According to r2SCAN+rVV10, GeBr4 adsorbed on α-cristobalite SiO2(101) with 4.9 single silanols per nm² (coverage 0.61 per nm², intact) has a shortest H···Br hydrogen-bond distance (surface O-H donor) of 2.48 angstrom and a largest-magnitude change in Br-Ge bond length on adsorption (signed) of 0.025 angstrom.